Computed values

KPO3 (Pbcm) | r²SCAN+rVV10 | G-modulus: 27.8 GPa | Young's modulus: 69.1 GPa
hexagonal lithium borocarbide (P6_3/mmc, No. 194) | r²SCAN | G-modulus: 140 GPa | Young's modulus: 324 GPa
hexagonal scandium niobium oxide ScNb3O6 (P-62m, No. 189) | r²SCAN | G-modulus: 103 GPa | Young's modulus: 259 GPa
Ag6Au2Te3S (C2) | r²SCAN+rVV10 | G-modulus: 12 GPa | Young's modulus: 32 GPa
ThCr2Si2-type BaRu2As2 (I4/mmm) | r²SCAN | G-modulus: 42 GPa | Young's modulus: 108 GPa
tetragonal lanthanum chromium thorium nitride LaCr2Th2N6 (I4/mmm, No. 139) | GGA-PBEsol | G-modulus: 112 GPa | Young's modulus: 285 GPa
tetragonal barium indium fluoride Ba3In2F12 (P4/mbm, No. 127) | r²SCAN | G-modulus: 27 GPa | Young's modulus: 72 GPa
V2O5 (C2/m) | r²SCAN+U+rVV10 | G-modulus: 30 GPa | Young's modulus: 78 GPa
Li2C2O4·8H2O (P-1) | r²SCAN+rVV10 | G-modulus: 14.9 GPa | Young's modulus: 37.8 GPa
ZnSn3Sb2 (Pmma) | r²SCAN+rVV10 | G-modulus: 25 GPa | Young's modulus: 64 GPa
cubic lithium aluminum oxide LiAl2O4 (Fd-3m, No. 227) | r²SCAN | G-modulus: 66 GPa | Young's modulus: 171 GPa
MnPd4Ag (P4/mmm) | GGA-PBEsol | G-modulus: 59 GPa | Young's modulus: 159 GPa